Simulation summary

DFT (PBEsol) gives Ba2Cu2BiAs (P-6m2, No. 187) (P-6m2 site ordering, fraction of unlike pairs = 50%) an enthalpy of formation of -0.64 eV per atom. HSE06 hybrid DFT gives MoPtAu (Cmmm, No. 65) an atomic volume of 15.8 Å³ per atom.